Relaxed structures from a DFT study of these cases:
- tricarbonyl(trimethylenemethane)ruthenium adsorbed on a full inhibitor layer of butylphosphonic acid (bound by BuPO3H2 → PC4H10O3* + ½ H2; 4.8 per nm²) on bare Pt(111)
- the reaction [C4H10O3P]* + Ru(tmm)(CO)3 → [C4H10O3P]Ru(tmm)(CO)2* + CO (Ru(tmm)(CO)3 = tricarbonyl(trimethylenemethane)ruthenium) at a full inhibitor layer of butylphosphonic acid (bound by BuPO3H2 → PC4H10O3* + ½ H2; 4.8 per nm²) on bare Pt(111)
- the reaction Ru(tmm)(CO)3 → Ru(tmm)(CO)2* + CO* (Ru(tmm)(CO)3 = tricarbonyl(trimethylenemethane)ruthenium) at a full inhibitor layer of butylphosphonic acid (bound by BuPO3H2 → PC4H10O3* + ½ H2; 4.8 per nm²) on bare Pt(111)
- the reaction Ru(tmm)(CO)3 → C7H5O3Ru* + H* (by C-H scission; Ru(tmm)(CO)3 = tricarbonyl(trimethylenemethane)ruthenium) at a full inhibitor layer of butylphosphonic acid (bound by BuPO3H2 → PC4H10O3* + ½ H2; 4.8 per nm²) on bare Pt(111)
- tricarbonyl(trimethylenemethane)ruthenium adsorbed on a full inhibitor layer of butylphosphonic acid (bound by BuPO3H2 → PC4H10O3* + ½ H2; 4.8 per nm²), less one molecule per cell, on bare Pt(111)
- the reaction Ru(tmm)(CO)3 → C7H5O3Ru* + H* (by C-H scission; Ru(tmm)(CO)3 = tricarbonyl(trimethylenemethane)ruthenium) at a full inhibitor layer of butylphosphonic acid (bound by BuPO3H2 → PC4H10O3* + ½ H2; 4.8 per nm²), less one molecule per cell, on bare Pt(111)
- the reaction Ru(tmm)(CO)3 → Ru(tmm)(CO)2* + CO* (Ru(tmm)(CO)3 = tricarbonyl(trimethylenemethane)ruthenium) at a full inhibitor layer of butylphosphonic acid (bound by BuPO3H2 → PC4H10O3* + ½ H2; 4.8 per nm²), less one molecule per cell, on bare Pt(111)
- the reaction [C4H10O3P]* + Ru(tmm)(CO)3 → [C4H10O3P]Ru(tmm)(CO)2* + CO (Ru(tmm)(CO)3 = tricarbonyl(trimethylenemethane)ruthenium) at a full inhibitor layer of butylphosphonic acid (bound by BuPO3H2 → PC4H10O3* + ½ H2; 4.8 per nm²), less one molecule per cell, on bare Pt(111)

They can include metastable forms and reference structures, such as a clean host or a free molecule. Learned potentials proposed many of the starting structures, and made any amorphous part.

A slab (C28H70O21P7Pt100), relaxed in r2SCAN+rVV10 with the first 50 atoms held:
226
Lattice="13.878 0 0 -6.939 12.0187 0 0 0 27.5" pbc="T T F"
Pt 0 1.602 6
Pt 2.776 1.602 6
Pt 5.551 1.602 6
Pt 8.327 1.602 6
Pt 11.102 1.602 6
Pt -1.388 4.006 6
Pt 1.388 4.006 6
Pt 4.163 4.006 6
Pt 6.939 4.006 6
Pt 9.715 4.006 6
Pt -2.776 6.41 6
Pt 0 6.41 6
Pt 2.776 6.41 6
Pt 5.551 6.41 6
Pt 8.327 6.41 6
Pt -4.163 8.814 6
Pt -1.388 8.814 6
Pt 1.388 8.814 6
Pt 4.163 8.814 6
Pt 6.939 8.814 6
Pt -5.551 11.217 6
Pt -2.776 11.217 6
Pt 0 11.217 6
Pt 2.776 11.217 6
Pt 5.551 11.217 6
Pt 1.388 0.801 8.266
Pt 4.163 0.801 8.266
Pt 6.939 0.801 8.266
Pt 9.715 0.801 8.266
Pt 12.49 0.801 8.266
Pt 0 3.205 8.266
Pt 2.776 3.205 8.266
Pt 5.551 3.205 8.266
Pt 8.327 3.205 8.266
Pt 11.102 3.205 8.266
Pt -1.388 5.609 8.266
Pt 1.388 5.609 8.266
Pt 4.163 5.609 8.266
Pt 6.939 5.609 8.266
Pt 9.715 5.609 8.266
Pt -2.776 8.012 8.266
Pt 0 8.012 8.266
Pt 2.776 8.012 8.266
Pt 5.551 8.012 8.266
Pt 8.327 8.012 8.266
Pt -4.163 10.416 8.266
Pt -1.388 10.416 8.266
Pt 1.388 10.416 8.266
Pt 4.163 10.416 8.266
Pt 6.939 10.416 8.266
Pt 0.015 0.02 10.532
Pt 8.33 0.013 10.519
Pt -1.367 2.401 10.533
Pt 1.37 2.388 10.549
Pt 4.154 2.418 10.526
Pt 6.953 2.399 10.519
Pt 9.713 2.396 10.513
Pt -2.761 4.823 10.521
Pt 0.011 4.811 10.501
Pt 2.781 4.793 10.536
Pt 5.533 4.798 10.518
Pt 8.329 4.816 10.489
Pt -4.134 7.213 10.537
Pt -1.401 7.208 10.542
Pt 1.385 7.22 10.526
Pt 4.164 7.21 10.494
Pt 6.953 7.231 10.52
Pt -5.547 9.617 10.522
Pt -2.76 9.638 10.532
Pt 0.021 9.601 10.533
Pt 2.766 9.605 10.521
Pt 5.577 9.61 10.527
Pt -4.136 12.015 10.54
Pt -1.388 12.014 10.52
Pt 4.172 12.01 10.488
Pt 6.943 4.03 12.748
Pt 9.743 4.008 12.742
Pt 2.769 1.622 12.788
Pt 5.559 1.624 12.75
Pt 11.115 1.6 12.756
Pt -1.378 4.003 12.781
Pt 1.384 4.015 12.795
Pt 0.011 6.4 12.785
Pt 2.782 6.412 12.769
Pt 5.562 6.428 12.757
Pt 8.332 6.415 12.765
Pt -4.143 8.823 12.768
Pt -1.372 8.812 12.782
Pt 4.171 8.811 12.759
Pt -5.545 11.231 12.775
Pt 0.025 11.213 12.757
Pt 2.798 11.211 12.763
Pt 5.55 11.219 12.764
Pt 8.322 1.601 12.922
Pt -0.011 1.607 13.041
Pt 4.173 4.027 12.978
Pt -2.767 6.408 13.003
Pt 1.395 8.808 12.984
Pt 6.952 8.826 12.957
Pt -2.756 11.239 12.975
H 9.69 3.405 14.831
C 8.39 1.682 14.982
C 4.194 4.008 15.043
C 1.585 8.703 15.04
C 7.12 8.871 15.009
C -2.494 11.395 15.018
C -0.211 1.422 15.097
C -2.838 6.27 15.071
H -1.498 11.835 15.147
H 12.862 0.693 15.242
H 3.093 1.064 15.175
H 2.651 8.868 15.231
H 8.007 9.487 15.199
H 9.057 0.865 15.282
H 7.376 1.458 15.33
H 4.457 2.977 15.306
H 3.158 4.192 15.347
H 6.162 4.855 15.335
H 10.219 5.582 15.294
H 1.343 7.669 15.305
H 7.348 7.842 15.311
H -3.953 8.083 15.346
H 0.729 0.961 15.414
H -1.893 5.804 15.372
H 5.563 10.345 15.356
H -2.457 10.364 15.375
C 8.895 3.011 15.505
H -1.392 3.187 15.537
H 8.095 3.76 15.496
H 4.852 6.018 15.495
H -2.216 8.272 15.498
H 0.894 10.706 15.465
C 5.141 4.982 15.719
C -3.049 7.603 15.745
H -0.318 9.458 15.72
C 3.409 0.186 15.766
H 0.337 3.394 15.782
H 5.107 8.698 15.774
C 5.94 9.411 15.793
C 0.748 9.682 15.834
C -0.488 2.68 15.9
H -4.437 11.608 15.924
H 10.347 2.182 16.839
H 4.817 1.346 16.909
C 9.527 2.907 16.884
C 3.963 0.686 17.102
H 9.969 3.868 17.164
C 5.127 4.748 17.232
C 6.412 9.66 17.227
H 7.152 10.469 17.217
H 2.492 2.258 17.303
C -3.171 7.516 17.274
C 1.148 9.616 17.312
C -0.642 2.311 17.388
H 5.407 3.705 17.428
H -2.895 9.65 17.352
H 2.212 9.859 17.4
H 12.317 1.735 17.539
H 4.105 4.863 17.604
H 9.948 6.781 17.56
H 6.94 8.768 17.583
H -4.564 9.164 17.557
H 8.069 1.524 17.726
H 0.174 1.641 17.666
H 7.104 5.558 17.695
H -2.224 7.179 17.708
H 1.03 8.591 17.681
H -2.592 11.873 17.696
C -3.536 8.895 17.821
H 0.41 11.596 17.822
C 2.892 1.427 17.897
H 5.789 6.724 17.857
C 8.526 2.491 17.955
H 7.715 3.22 18.04
H 0.196 4.194 18.03
C 6.062 5.674 18.015
H 4.814 10.946 17.989
H 2.062 0.748 18.115
H -1.545 4.11 18.247
C 5.31 9.999 18.229
H -0.721 10.303 18.201
C 0.342 10.568 18.193
C -0.622 3.526 18.32
H 4.539 9.221 18.25
P 3.422 2.129 19.479
O 10.233 1.126 19.577
O 4.954 1.891 19.59
P 9.33 2.394 19.552
O 3.034 3.581 19.567
P -3.306 9.153 19.586
O -3.561 10.72 19.612
H 9.817 0.215 19.752
H 5.49 2.728 19.813
O 10.109 3.634 19.788
P 5.973 5.347 19.789
P 6.029 10.102 19.878
P 0.9 10.537 19.905
O 7.052 11.272 19.892
H -0.099 0.226 20.034
H 3.885 4.869 20.024
O -1.968 8.717 20.036
O 2.382 10.795 19.976
P -0.313 3.142 20.077
O 6.385 3.926 20.072
O 0.273 1.754 20.191
O 4.497 5.639 20.208
O 6.812 8.855 20.165
H 1.614 4.046 20.285
H 8.503 8.731 20.284
H 6.734 7.324 20.428
O -4.429 8.449 20.406
H -0.467 8.94 20.394
H 11.402 3.506 20.48
O 6.882 6.334 20.544
O 0.517 9.161 20.491
H -3.667 11.179 20.458
O 2.785 1.271 20.629
H 1.785 1.408 20.623
O 8.18 2.109 20.61
H 7.529 2.868 20.612
O 0.694 4.216 20.611
H 3.952 10.416 20.589
H 7.356 0.492 20.713
O 0.052 11.602 20.687
O -1.568 3.365 20.932
O 4.89 10.392 20.9

A slab (C35H76O24P7Pt100Ru), relaxed in r2SCAN+rVV10 with the first 50 atoms held:
243
Lattice="13.878 0 0 -6.939 12.0187 0 0 0 32.5" pbc="T T F"
Pt 0 1.602 6
Pt 2.776 1.602 6
Pt 5.551 1.602 6
Pt 8.327 1.602 6
Pt 11.102 1.602 6
Pt -1.388 4.006 6
Pt 1.388 4.006 6
Pt 4.163 4.006 6
Pt 6.939 4.006 6
Pt 9.715 4.006 6
Pt -2.776 6.41 6
Pt 0 6.41 6
Pt 2.776 6.41 6
Pt 5.551 6.41 6
Pt 8.327 6.41 6
Pt -4.163 8.814 6
Pt -1.388 8.814 6
Pt 1.388 8.814 6
Pt 4.163 8.814 6
Pt 6.939 8.814 6
Pt -5.551 11.217 6
Pt -2.776 11.217 6
Pt 0 11.217 6
Pt 2.776 11.217 6
Pt 5.551 11.217 6
Pt 1.388 0.801 8.266
Pt 4.163 0.801 8.266
Pt 6.939 0.801 8.266
Pt 9.715 0.801 8.266
Pt 12.49 0.801 8.266
Pt 0 3.205 8.266
Pt 2.776 3.205 8.266
Pt 5.551 3.205 8.266
Pt 8.327 3.205 8.266
Pt 11.102 3.205 8.266
Pt -1.388 5.609 8.266
Pt 1.388 5.609 8.266
Pt 4.163 5.609 8.266
Pt 6.939 5.609 8.266
Pt 9.715 5.609 8.266
Pt -2.776 8.012 8.266
Pt 0 8.012 8.266
Pt 2.776 8.012 8.266
Pt 5.551 8.012 8.266
Pt 8.327 8.012 8.266
Pt -4.163 10.416 8.266
Pt -1.388 10.416 8.266
Pt 1.388 10.416 8.266
Pt 4.163 10.416 8.266
Pt 6.939 10.416 8.266
Pt 0.036 0.023 10.505
Pt 8.325 0.009 10.501
Pt -1.345 2.404 10.528
Pt 4.147 2.427 10.518
Pt 6.964 2.388 10.509
Pt 9.723 2.383 10.5
Pt -2.726 4.825 10.512
Pt 5.528 4.794 10.506
Pt 8.343 4.817 10.461
Pt -4.123 7.216 10.501
Pt 4.101 7.161 10.549
Pt 6.914 7.221 10.498
Pt -2.746 9.617 10.526
Pt 0.025 9.563 10.546
Pt 2.762 9.582 10.502
Pt 5.556 9.585 10.508
Pt 8.321 9.602 10.494
Pt -4.133 12.015 10.516
Pt -1.399 11.995 10.502
Pt 4.187 12.007 10.468
Pt 1.369 2.443 10.604
Pt 0.062 4.836 10.613
Pt -1.356 7.175 10.603
Pt 2.771 4.803 10.667
Pt 1.4 7.195 10.675
Pt 5.598 1.583 12.719
Pt 7.003 4.013 12.721
Pt 9.745 3.984 12.701
Pt 8.278 6.43 12.701
Pt -4.169 8.841 12.732
Pt -5.525 11.195 12.739
Pt 0.024 11.243 12.727
Pt 5.542 11.158 12.724
Pt 2.821 11.255 12.712
Pt 2.81 1.548 12.762
Pt 11.114 1.586 12.751
Pt -1.4 3.942 12.767
Pt 5.558 6.41 12.765
Pt 4.178 8.791 12.753
Pt -1.399 8.852 12.834
Pt 6.935 8.813 12.936
Pt 8.35 1.613 12.969
Pt 4.307 3.974 12.977
Pt -2.901 6.416 12.989
Pt -0.109 6.411 12.996
Pt 1.449 8.942 13.013
Pt -2.759 11.229 13.003
Pt -0.058 1.459 13.051
Pt 1.4 3.9 13.053
Pt 2.811 6.408 13.153
H -1.519 8.899 14.362
H 9.121 6.138 14.868
C 10.211 6.317 14.921
C -0.125 6.872 14.891
C -0.24 0.709 15.007
C 8.446 1.602 15.042
H 10.159 2.892 15.039
C 1.689 3.425 14.951
C 4.759 3.788 15
C 7.214 8.879 14.974
C 1.886 9.486 14.995
H 2.756 10.159 14.959
C -2.417 11.42 15.034
H 6.103 11.807 14.958
H 5.184 0.274 15.097
H -1.507 4.471 15.091
H 0.291 7.84 15.115
H 7.951 9.676 15.128
H 4.924 2.719 15.182
C 2.902 6.322 15.173
H 7.688 7.924 15.225
H 0.782 0.43 15.263
H 8.918 0.644 15.29
H 10.64 5.403 15.336
H -1.827 10.548 15.315
H 7.409 1.587 15.398
O 2.08 2.41 15.421
H 6.847 4.277 15.352
H 5.771 5.67 15.371
H 2.247 8.56 15.437
H 3.814 4.055 15.461
H -4.039 8.353 15.521
H 0.493 11.076 15.502
C 9.244 2.746 15.633
H 8.689 3.687 15.561
Ru 1.191 5.266 15.604
H 5.431 9.974 15.565
H 2.708 0.377 15.667
C 5.848 4.614 15.656
H 11.983 1.801 15.827
O 3.743 6.804 15.846
C -3.419 7.501 15.824
H -2.386 7.848 15.761
H 5.34 8.242 15.818
H -0.367 2.639 15.899
C 6.014 9.095 15.864
C 0.834 10.111 15.893
C -0.826 1.662 16.016
C -1.052 4.86 15.999
H -0.063 9.485 15.966
C -3.569 11.599 15.994
C -0.63 6.202 16.055
H -4.161 10.681 16.083
H -1.283 4.352 16.923
H 10.299 1.613 17.134
C 9.702 2.529 17.076
H 4.683 0.789 17.185
C 5.651 4.476 17.172
C 1.953 4.6 17.177
C 0.19 6.552 17.18
H 0.617 7.545 17.249
H 10.372 3.36 17.322
C -3.7 7.12 17.276
C 6.552 9.287 17.284
H 7.129 10.218 17.324
C 1.433 10.274 17.298
H 2.229 11.026 17.278
C -2.948 11.974 17.345
H 4.595 4.636 17.386
H 9.184 6.669 17.368
C -0.585 1.207 17.474
H 5.864 3.446 17.476
H 7.264 8.48 17.499
H 0.442 0.845 17.566
H -2.985 6.345 17.575
H 1.928 9.336 17.578
H 12.645 0.366 17.737
H -2.333 11.14 17.696
H 6.214 6.487 17.759
H -2.805 8.999 17.859
H 7.922 3.315 18.037
H 7.523 5.326 17.958
C 6.439 5.454 18.043
H 8.007 1.563 18.072
C 8.609 2.474 18.14
H -0.226 3.234 18.098
O 2.413 4.194 18.144
H 0.047 6.034 18.122
H 2.494 1.291 18.167
C -3.606 8.332 18.197
H -4.535 8.907 18.171
H 4.753 10.095 18.207
H -0.487 10.017 18.285
H 0.075 11.683 18.282
C 3.006 0.361 18.437
C -0.824 2.38 18.428
H 12.008 2.687 18.383
H 4.941 8.359 18.426
C 5.492 9.303 18.379
C 0.408 10.646 18.371
H -4.706 11.624 18.622
O 5.172 1.402 19.648
P 9.339 2.564 19.789
P 6.001 5.232 19.776
O 4.525 5.822 19.775
H 5.325 2.348 19.928
O 10.213 3.781 19.885
P -3.209 7.936 19.914
O 7 10.95 19.874
P 3.837 0.667 20.002
O 10.23 1.295 19.975
P 6.27 9.62 19.975
P 1.065 10.357 20.031
H 9.828 0.391 20.117
H 10.234 5.703 20.093
P -0.427 2.293 20.187
O 6.038 3.791 20.19
O -1.752 8.009 20.156
O 2.493 10.769 20.156
O 1.045 2.745 20.325
O 9.918 6.609 20.281
H -0.037 8.496 20.313
O 7.25 8.514 20.323
O 0.901 8.81 20.27
H 6.592 11.984 20.381
H 7.007 7.092 20.538
O -2.504 11.276 20.455
H 11.684 3.531 20.553
H 4.011 5.618 20.567
H 1.766 2.111 20.676
H 7.401 3.031 20.685
O 6.912 6.066 20.687
H -5.01 8.895 20.697
H -3.158 10.582 20.707
O 13.153 0.962 20.832
O 8.198 2.449 20.838
O -1.235 3.455 20.831
O -4.014 9.006 20.769
H 4.261 10.052 20.769
H -0.794 11.144 20.891
O 2.971 1.303 21.018
O 5.102 9.627 21.033
O 0.175 11.143 21.049

A slab (C35H76O24P7Pt100Ru), relaxed in r2SCAN+rVV10 with the first 50 atoms held:
243
Lattice="13.878 0 0 -6.939 12.0187 0 0 0 32.5" pbc="T T F"
Pt 0 1.602 6
Pt 2.776 1.602 6
Pt 5.551 1.602 6
Pt 8.327 1.602 6
Pt 11.102 1.602 6
Pt -1.388 4.006 6
Pt 1.388 4.006 6
Pt 4.163 4.006 6
Pt 6.939 4.006 6
Pt 9.715 4.006 6
Pt -2.776 6.41 6
Pt 0 6.41 6
Pt 2.776 6.41 6
Pt 5.551 6.41 6
Pt 8.327 6.41 6
Pt -4.163 8.814 6
Pt -1.388 8.814 6
Pt 1.388 8.814 6
Pt 4.163 8.814 6
Pt 6.939 8.814 6
Pt -5.551 11.217 6
Pt -2.776 11.217 6
Pt 0 11.217 6
Pt 2.776 11.217 6
Pt 5.551 11.217 6
Pt 1.388 0.801 8.266
Pt 4.163 0.801 8.266
Pt 6.939 0.801 8.266
Pt 9.715 0.801 8.266
Pt 12.49 0.801 8.266
Pt 0 3.205 8.266
Pt 2.776 3.205 8.266
Pt 5.551 3.205 8.266
Pt 8.327 3.205 8.266
Pt 11.102 3.205 8.266
Pt -1.388 5.609 8.266
Pt 1.388 5.609 8.266
Pt 4.163 5.609 8.266
Pt 6.939 5.609 8.266
Pt 9.715 5.609 8.266
Pt -2.776 8.012 8.266
Pt 0 8.012 8.266
Pt 2.776 8.012 8.266
Pt 5.551 8.012 8.266
Pt 8.327 8.012 8.266
Pt -4.163 10.416 8.266
Pt -1.388 10.416 8.266
Pt 1.388 10.416 8.266
Pt 4.163 10.416 8.266
Pt 6.939 10.416 8.266
Pt 0.018 0.04 10.496
Pt 2.793 0.007 10.533
Pt 8.333 0.009 10.502
Pt 11.116 0.004 10.47
Pt 4.153 2.423 10.51
Pt 6.964 2.393 10.497
Pt 9.725 2.4 10.507
Pt 5.534 4.799 10.502
Pt 8.363 4.817 10.461
Pt -4.076 7.195 10.543
Pt 4.111 7.181 10.529
Pt 6.956 7.226 10.501
Pt -2.775 9.636 10.518
Pt 0.032 9.588 10.514
Pt 2.76 9.59 10.516
Pt 5.568 9.595 10.505
Pt 8.325 9.604 10.515
Pt -1.403 11.994 10.507
Pt -1.341 2.436 10.567
Pt 1.378 2.438 10.605
Pt -2.699 4.825 10.576
Pt 0.044 4.806 10.626
Pt 2.77 4.795 10.639
Pt -1.366 7.179 10.587
Pt 1.385 7.186 10.603
Pt 5.601 1.596 12.713
Pt 11.114 1.599 12.745
Pt 7.022 4.018 12.711
Pt 9.765 4.005 12.718
Pt 5.611 6.416 12.726
Pt 8.331 6.425 12.707
Pt -1.378 8.914 12.712
Pt 4.179 8.86 12.745
Pt -5.59 11.236 12.741
Pt 2.807 11.243 12.749
Pt 5.53 11.206 12.73
Pt 2.788 1.614 12.774
Pt -4.182 8.809 12.772
Pt 0.03 11.254 12.754
Pt 8.338 1.596 12.927
Pt 0.023 6.482 12.905
Pt -1.356 3.94 12.97
Pt 4.322 3.96 12.965
Pt 2.885 6.443 12.974
Pt 6.899 8.821 12.961
Pt 1.392 8.912 13.017
Pt -0.035 1.507 13.053
Pt 1.445 3.958 13.071
Pt -2.71 11.304 13.053
Pt -2.849 6.49 13.265
H -4.222 10.365 13.61
C -1.204 6.607 14.525
C 3.283 6.453 14.908
C -0.074 0.884 15.047
C 8.278 1.459 14.987
C 4.705 3.703 14.991
C 1.624 3.986 15.049
C -1.336 4.135 15.018
H 8.972 6.142 14.956
H -1.14 7.579 15.017
C 7.009 8.783 15.019
H 10.07 2.611 15.053
C 10.041 6.343 15.13
C 1.578 9.052 15.058
C -2.483 11.505 15.108
H -6.625 11.878 15.052
H 8.62 0.441 15.202
H 4.655 2.621 15.157
H 7.923 9.34 15.241
H 2.587 9.441 15.24
H 4.921 0.463 15.274
H 7.229 1.543 15.291
H 6.853 3.825 15.261
H 11.514 3.936 15.331
Ru 1.371 5.908 15.339
H 7.174 7.726 15.26
H 6.013 5.359 15.444
C -0.948 5.51 15.427
H 1.615 8.003 15.432
H -1.762 10.735 15.379
H 2.405 0.002 15.537
H 11.832 0.133 15.486
H 0.686 1.526 15.486
H -0.697 3.39 15.482
H 3.836 4.141 15.465
O 4.244 6.753 15.523
C 5.936 4.287 15.645
H 10.45 5.431 15.564
H 4.94 8.807 15.631
H 5.705 10.387 15.638
H 0.451 10.81 15.649
H 11.976 1.851 15.712
C 9.181 2.457 15.676
C 12.514 0.914 15.84
O 1.849 3.091 15.797
H 8.702 3.437 15.769
H -0.414 9.295 15.844
H -4.132 10.327 15.784
H -4.5 8.229 15.893
C 5.871 9.33 15.851
C 0.574 9.761 15.939
C -3.758 11.346 15.908
H -2.768 8.065 15.966
C -3.703 7.511 16.089
C -0.405 5.779 16.694
H 10.175 1.003 16.876
H 4.003 1.678 17.037
C 9.663 1.956 17.03
C 2.078 5.768 17.055
H -0.494 6.782 17.106
C 5.801 4.056 17.162
C 12.83 0.707 17.338
C 6.237 9.141 17.331
H 10.407 2.657 17.421
H 6.019 3.007 17.389
H 4.755 4.219 17.445
H -0.338 4.983 17.429
C 1.059 9.645 17.39
C -3.525 11.623 17.397
H 6.662 11.955 17.434
H 0.291 2.414 17.504
C -3.794 7.026 17.539
H 6.698 8.156 17.457
H 1.969 10.241 17.515
H 2.361 1.471 17.59
H 9.28 6.291 17.636
H 1.358 8.603 17.565
H 7.013 9.867 17.604
C 3.377 1.092 17.718
H -2.57 11.187 17.712
H 7.86 0.995 17.812
H 7.738 4.816 17.828
H 6.448 6.021 17.786
H -2.873 6.497 17.804
H 11.948 0.328 17.861
C -0.558 1.975 18.039
C 6.671 4.973 18.018
H -4.304 11.131 17.987
C 8.586 1.765 18.088
H -1.346 2.735 18.074
O 2.544 5.666 18.095
H 4.378 8.385 18.136
H 4.47 10.148 18.138
H -3.448 9.051 18.24
H -0.944 9.611 18.25
H 8.034 2.688 18.265
C 5.052 9.234 18.292
H 8.775 8.498 18.433
C -4.059 8.182 18.501
C 0.04 10.047 18.457
H -0.098 11.13 18.532
O 5.438 1.301 19.431
P 3.891 1.5 19.384
O 3.019 11.908 19.461
P 9.383 1.331 19.639
P 0.007 1.707 19.738
O 3.459 2.904 19.717
O 0.78 0.405 19.809
H 5.944 2.101 19.775
P 6.371 4.736 19.783
O 10.446 2.341 19.899
H 2.536 11.125 19.883
H 1.847 2.957 19.961
H 4.264 4.271 19.955
O 4.873 5.069 20.032
O 0.346 7.852 19.997
P 5.571 9.21 20.023
O 0.86 2.961 20.113
P 0.54 9.412 20.069
O 6.782 3.367 20.22
H -0.596 7.626 20.2
P -3.674 7.83 20.228
O 6.754 8.287 20.198
H 6.656 11.208 20.198
H 2.312 0.338 20.254
O 3.315 0.408 20.333
O 1.967 9.762 20.342
H 11.75 1.991 20.39
H 6.866 6.812 20.422
O 7.189 5.841 20.533
O 9.905 6.309 20.483
O -2.244 8.113 20.526
O 5.872 10.657 20.488
H 8.964 6.055 20.586
O 12.694 1.699 20.701
H 3.477 9.088 20.731
O 8.292 1.181 20.757
H 7.794 2.015 20.888
O 4.381 8.709 20.884
H 8.289 8.653 20.851
O -4.628 8.718 21.094
H -1.292 9.496 21.144
O -0.434 9.982 21.147
